Compound; Case; Theory; Remark; Result
RuO4 adsorbed on amorphous SiO2 with 4.1 OH per nm²; coverage 0.69 per nm², intact; RPBE-D3//r2SCAN+rVV10; "the same calculation in r2SCAN+rVV10 missed its lab check; one small patch, and a learned potential made the glass; the surface is metastable, as it has a lower form"; adsorption energy (negative if bound) -0.63 eV
C2H5OH(ads) on clean Ru(0001); undissociated, 0.99 molecules/nm²; rev-vdW-DF2; the same calculation in r2SCAN+rVV10 missed its lab check; adsorption energy (negative if bound) -0.84 eV
EtSH adsorbed on Si(111), with one CH3 on each top Si atom; coverage 0.87 per nm², intact; ωB97M-V//r2SCAN+rVV10; not checked against measurements; adsorption energy (negative if bound) -0.29 eV
(3-aminopropyl)triethoxysilane adsorbed on amorphous HfO2 with 6.7 OH per nm²; coverage 0.42 per nm², intact; HSE06-D3//r2SCAN+rVV10; "not checked against measurements; one small patch, and a learned potential made the glass"; adsorption energy (negative if bound) -2.28 eV
GaMe3 adsorbed on amorphous Al2O3 with 7.2 OH per nm²; undissociated, 0.90 molecules/nm²; RPA+rSE@PBEsol//r2SCAN+rVV10; "not checked against measurements; one small patch, and a learned potential made the glass; the surface is metastable, as it has a lower form; a bond of the surface opens"; adsorption energy (negative if bound) -1.29 eV
SiClI3 adsorbed on the Ni/Si termination of NiSi(111); -; rev-vdW-DF2; this method missed its lab check; "adsorption energy (negative if bound) -0.76 eV; formation energy (against HCl(g), SiH4(g), HI(g) and H2(g)) -3.52 eV"